Zr3CrAl2C2 in P3m1 | DFT (PBEsol) | D(E) averaged from about 0.4 eV below to about 0.4 eV above EF 0.522 states/eV per atom | spin polarization ratio near the Fermi energy 4.52 % | maximum atom-resolved spin moment 1.119 Bohr magnetons
HfNi2Ge2 in I4/mmm, neutral antisite germanium on the nickel sublattice (Ge_{Ni}), supercell size: 25 atoms | HSE12s | D(E) averaged from about 0.4 eV below to about 0.4 eV above EF 0.255 states/eV per atom
Ag4ScY in P4/mmm | hybrid DFT (HSE06) | D(E) averaged from about 0.4 eV below to about 0.4 eV above EF 0.349 states/eV per atom
Sn2AgSb3 in Cc | DFT-LDA | D(E) averaged from about 0.4 eV below to about 0.4 eV above EF 0.173 states/eV per atom
Cu3AsSe4 in I-42m, Sc substituting for Cu (site 1 of 2), 1 in 12 | DFT-LDA | D(E) averaged from about 0.4 eV below to about 0.4 eV above EF 0.439 states/eV per atom
CuCo2Si2 in P4/mbm, iron at the cobalt position (Fe_{Co}), 1-in-12 replacement | DFT (PBEsol) | D(E) averaged from about 0.4 eV below to about 0.4 eV above EF 0.360 states/eV per atom
Ga2Zr in Cmmm, hafnium at the zirconium position (Hf_{Zr}), 12.5% Hf-doped | DFT (r2SCAN) (remark: doubtful: the k-mesh, or the interpolation on it, may be too coarse) | D(E) averaged from about 0.4 eV below to about 0.4 eV above EF 0.326 states/eV per atom
AlTi7 in Fm-3m | DFT (PBEsol) | D(E) averaged from about 0.4 eV below to about 0.4 eV above EF 1.465 states/eV per atom
ScZrIrAg in F-43m, neutral Zr-on-Ag antisite, 32-atom cell | optB88-vdW | D(E) averaged from about 0.4 eV below to about 0.4 eV above EF 0.808 states/eV per atom
Ni3PdPtFe3 in P4mm | hybrid DFT (HSE06) | D(E) averaged from about 0.4 eV below to about 0.4 eV above EF 0.368 states/eV per atom | spin polarization ratio near the Fermi energy -55.51 % | maximum atom-resolved spin moment 3.505 Bohr magnetons
Mo7TiN8 in P-6m2 | r²SCAN+rVV10 | D(E) averaged from about 0.4 eV below to about 0.4 eV above EF 0.394 states/eV per atom
Zr3Ir2NiZnAl2 in Cm, Ta substituting for Zr (site 1 of 2), 1 in 9 | hybrid DFT (HSE06) | D(E) averaged from about 0.4 eV below to about 0.4 eV above EF 0.418 states/eV per atom